DFT results

r2SCAN+rVV10 predicts that the reaction H2Se(g) → SeH* + H* (dissociative adsorption) at neighbouring atoms of two dimers in one row (bare Si and bare Si) on clean Si(001)-2×1 (2.36 nm² cell) (remark: this method missed its lab check on barriers; a state with two lone dangling bonds may have a lower, spin-polarized form; no saddle was found) has a barrier height with respect to the start of the path of 0.00 eV. rev-vdW-DF2//r2SCAN+rVV10 gives the reaction SiH2* → SiH* + H* (decomposition of an adsorbed fragment; the group's H moves to a surface Si atom that is bonded to its site) bridging neighbouring atoms of two dimers in one row (Ge and Ge) on otherwise clean Si(001)-2×1 (2.36 nm² cell) (remark: r2SCAN+rVV10 missed its lab check on barriers; a state with two lone dangling bonds may have a lower, spin-polarized form) an activation energy barrier (E_a) of 0.73 eV and a reverse barrier of 0.78 eV. RPBE//r2SCAN+rVV10 gives the etch step (*O)Si(OH)3 + H2O(g) → *OH + Si(OH)4(g) (H2O breaking the last Si-O back bond; once the site has reacted with 2 H2O) on amorphous SiO2 with 4.1 OH per nm² (at the Si that starts bonded to O at 1.61, O at 1.61, O at 1.63 and O at 1.65 Å, whose 1.63 Å bond breaks, 1.45 nm² cell) (remark: r2SCAN+rVV10 missed its lab check on barriers; one patch of a glass that a learned potential made; one site of one small amorphous model; the surface is metastable, as it has a lower form) an intrinsic activation barrier (referenced to the adsorbed reactants) of 2.04 eV, a barrier height relative to the separated reactants of 1.64 eV and a transition-state energy relative to the adsorbed products of 1.85 eV. ωB97M-V//r2SCAN+rVV10 predicts that the reaction Mo(cht)(CO)3 → Mo(cht)(CO)2* + CO (Mo(cht)(CO)3 = tricarbonyl(cycloheptatriene)molybdenum) on β-Si3N4(0001) with 6.0 OH and 6.0 NH per nm² (1.50 nm² cell) (remark: r2SCAN+rVV10 missed its lab check on barriers; a higher saddle may lie on the way; the slab has a lower form) has a ΔE‡ (from the adsorbed state) of 1.50 eV and a TS energy relative to separated reactants of 0.63 eV.